DFT results

When In₄AlP₄As (112̄0) (#160) (t_film = 8.3 Å) is calculated with DFT-PBE, the E_vac − E_CBM is 4.02 eV. When a neutral vacant hafnium site in a sheet of HfSSe (36 atoms per supercell) is calculated with hybrid DFT (HSE06), the E_vac − E_CBM is 6.42 eV. We ran DFT-PBE on a sheet of SnGeSSe (#6) (2-layer slab) (remark: doubtful) and found that its E_vac − E_CBM is 4.09 eV. We ran HSE06@PBE on a sheet of GaS (P-6m2) (3 layers) and found that its E_vac − E_CBM is 3.73 eV.